PBEsol gives cubic Zr₃N₄ [No. 220] a mean atomic volume of 15.4 Å³/atom.
LDA predicts that trigonal Ca₂AsCl [No. 156] (remark: doubtful: it includes the strain energy of another functional's geometry) has a ΔH_f of -1.75 eV/atom.
GLLB-SC predicts that trigonal ScGe₂SbTe₅ [No. 156] has an electron effective mass m* of 0.58 m_0.
GW (G₀W₀@PBE) gives cubic TiSiO₄ [No. 216] (at 6 GPa) a calculated minimum direct band gap of 7.248 eV.